DFT results

compound; space group; theory; shear modulus (Hill average) [GPa]; Young's modulus (Hill average) [GPa]; highest zone-centre vibration of the computed cell [cm⁻¹]; energy of mixing from Mg5NbO6 and Ca5NbO6 in the C2/m structure [meV/atom]; Poisson's ratio (Hill average); longitudinal speed of sound in a polycrystal [km/s]
NbMg₄CaO₆; C2/m, #12; SevenNet-0 (machine-learned potential); 54.74; 146.0; 522.0; 18.04; 0.334; 7.265